Calculated properties

Zr2PtH2 (I4/mmm)
functional: DFT (PBEsol)
lowest zone-centre optic mode frequency (negative when imaginary): 120.2 cm⁻¹

NaIrS2 (P-3m1)
functional: hybrid DFT (HSE06)
lowest zone-centre optic mode frequency (negative when imaginary): 114.0 cm⁻¹

monoclinic gallium(III) sulfide (Cc), -1.5% uniaxial strain along [010], other dimensions held
functional: PET-OMat-S (machine-learned potential)
lowest zone-centre optic mode frequency (negative when imaginary): 52.67 cm⁻¹

monocalcium aluminate (P2_1/m), +0.8% biaxial strain in the (001) plane
functional: SevenNet-0 (machine-learned potential)
lowest zone-centre optic mode frequency (negative when imaginary): 122.4 cm⁻¹

RuCo2Si3 (P4/mmm)
functional: PET-OMAD-S (machine-learned potential)
lowest zone-centre optic mode frequency (negative when imaginary): 108.5 cm⁻¹

VGeO4 (I-4), -1% uniaxial strain along [001]
functional: DFT (PBEsol)
lowest zone-centre optic mode frequency (negative when imaginary): 119.0 cm⁻¹

barium hexafluorosilicate (R-3m), +3% uniaxial strain along [0001]
functional: HISS
lowest zone-centre optic mode frequency (negative when imaginary): 30.64 cm⁻¹

ScTi2N3 (Immm)
functional: PET-MAD-S 1.6 (machine-learned potential)
lowest zone-centre optic mode frequency (negative when imaginary): 225.3 cm⁻¹

InAlAsSb (Pmm2)
functional: DFT (r2SCAN)
lowest zone-centre optic mode frequency (negative when imaginary): 37.03 cm⁻¹

NiNb (P2_1/m), on the lattice of NiHf
functional: DFT (PBEsol)
lowest zone-centre optic mode frequency (negative when imaginary): 109.7 cm⁻¹

Ga3AlN4 (P-43m), +1.6% biaxial strain in the (001) plane
functional: DFT (PBEsol)
lowest zone-centre optic mode frequency (negative when imaginary): 188.3 cm⁻¹
isotropic average of the lattice thermal conductivity tensor at 300 K: 106.8 W/(m K)
κph(300 K) perpendicular to the c axis: 108.0 W/(m K)
lattice thermal conductivity parallel to c (300 K): 104.5 W/(m K)
directionally averaged lattice thermal conductivity at 300 K without isotope scattering: 116.5 W/(m K)

NaSrZnBi (F-43m)
functional: vdW-DF2
lowest zone-centre optic mode frequency (negative when imaginary): 64.85 cm⁻¹

Rh2Co3Ni (C2/m), +1% uniaxial strain along [001]
functional: SevenNet-l3i5 (machine-learned potential)
lowest zone-centre optic mode frequency (negative when imaginary): 92.55 cm⁻¹

Ga3AlN3As (Pm), +1.2% biaxial strain in the (001) plane
functional: SevenNet-0 (machine-learned potential)
lowest zone-centre optic mode frequency (negative when imaginary): 78.88 cm⁻¹

Z-phase TaCrN, +0.5% biaxial strain in the (100) plane
functional: DFT (r2SCAN)
lowest zone-centre optic mode frequency (negative when imaginary): 110.4 cm⁻¹

CuAu-type copper indium sulfide
functional: DFT (LDA)
lowest zone-centre optic mode frequency (negative when imaginary): 67.81 cm⁻¹